## monoclinic Ca2CuF8 [C2/m, monoclinic], (010)-plane biaxial strain: +1%
PBEsol results
largest on-site spin moment: 0.497 μB
E(ε) − E(0): 0.862 meV atom⁻¹
direction-averaged in-plane stress σ_ip (positive for tension): 1.655 GPa

## orthorhombic La2CuN3 [Immm, orthorhombic], (100)-plane biaxial strain: +2.4%, cell clamped out of plane
HSE06 results
electronic density of states near the Fermi level (within about 0.2 eV): 0.306 states/eV per atom
largest on-site spin moment: 0.110 μB
direction-averaged in-plane stress σ_ip (positive for tension): 8.053 GPa

## orthorhombic GaB3N4 [Imm2, orthorhombic], under 2 GPa
r2SCAN+D4 results
cell volume per atom: 9.9 A^3/atom

## orthorhombic C2Cl3N [Cmc2_1, orthorhombic], under 3 GPa
r2SCAN+D4 results
harmonic mean of the directional hole effective masses: 1.825 m_e

## rhombohedral carbon oxysulfide [R3m, rhombohedral], (10-10)-plane biaxial strain: +1%
r2SCAN+D3(BJ) results
cell volume per atom: 21.1 A^3/atom

## tetragonal Mn2Co4SiGe [P4/mmm, tetragonal], (001)-plane biaxial strain: -2%
MACE-MPA-0 (machine-learned potential) results
E(ε) − E(0): 5.477 meV atom⁻¹
direction-averaged in-plane stress σ_ip (positive for tension): -3.675 GPa

## rhombohedral SrScS2 [R-3m, rhombohedral]
HSE06 results
electronic density of states near the Fermi level (within about 0.2 eV): 0.355 states/eV per atom
mean Fermi speed: 6.087 10⁵ m/s
G_Hill: 50.89 GPa
E_VRH: 125.0 GPa
elastic modulus C11: 135.8 GPa
elastic modulus C12: 37.23 GPa

## L12 trinickel aluminide
PBEsol results
cell volume per atom: 10.9 A^3/atom

## trigonal Sn2NbSe3Te3 [P3m1, trigonal]
rev-vdW-DF2 results
cell volume per atom: 27.2 A^3/atom

## Nb2WMo [Fm-3m]
PBEsol results
cell volume per atom: 16.4 A^3/atom

## trigonal ZrMo2Se8 [P-3m1, trigonal]
HSE03+SOC results
calculated E_g (direct): 0.545 eV
harmonic mean of the directional hole effective masses: 0.492 m_e

## tetragonal Ca4ZnO5 [I4, tetragonal]
rigid-ion Morse (force field) results
remark: without LO-TO splitting
top zone-centre optical mode: 564 cm⁻¹